Within PBEsol, ZrRuN₂ (space group R3̄m) (sheared by +2.4% between the [0001] and [11̄00] axes) is found to have an energy difference ΔE with respect to the unstrained lattice of 4.035 meV per atom and a shear stress τ of 5.213 GPa.

Within PET-OMat-S (machine-learned potential), WMoN2 (space group P-6m2) is found to have an energy relative to the P3m1 ordering with 6% unlike pairs of -2.560 meV per atom.

Within r2SCAN, Pb₃Zn₂SeTe₄ (space group C2/m) (+1.6% strain applied along the [100] axis) is found to have an energy difference ΔE with respect to the unstrained lattice of 0.284 meV per atom and a stress along the uniaxial loading direction (positive for tension) of 0.176 GPa.

WMoO6 (space group Fm-3m) was studied in PBEsol, where its formation energy from the elements equals -2.02 eV per atom.

Within PBE, RuCo₃Si₄ (space group R3) ((0001) biaxial strain, ε = -2%) is found to have a (0001) out-of-plane strain of 1.638 %.

Within PET-OMat-S (machine-learned potential), TlAlPAs (space group Cc) is found to have a G_Hill of 30.83 GPa, an E_VRH of 78.28 GPa, a Hill-averaged Poisson ratio of 0.270, a longitudinal acoustic velocity (polycrystalline average) of 4.230 km/s, a polycrystalline transverse sound velocity of 2.376 km/s and a Debye temperature from elastic constants of 267.0 K.

CoFe (space group Cmmm) was studied in rSCAN, where its magnetic moment per atom equals 2.29 μB/atom. Measurements on CoFe (Pm-3m) find a saturation moment per atom of 2.4 μB (nearly complete atomic order).

YRu2Si2 (space group I4/mmm) was studied in PBEsol, where its calculated energy band gap equals 0.00 eV.

Within PBE, a sheet of HfTe5 is found to have a work function of 4.37 eV.

Within SevenNet-l3i5 (machine-learned potential), copper thiogallate (CuGaS₂) (space group P6₃/mmc) is found to have a G_Hill of 17.18 GPa, an E_VRH of 47.45 GPa, a C11 of 75.64 GPa, a C12 of 37.49 GPa, a C13 of 46.49 GPa and a C33 of 277.5 GPa.

Within PBEsol, Rb₂TaNbO₆ (space group Pmm2) is found to have a V/N of 13.3 A^3/atom.

AuNiPdSn (space group P3m1) was studied in SevenNet-l3i5 (machine-learned potential), where its bulk modulus B equals 95 GPa.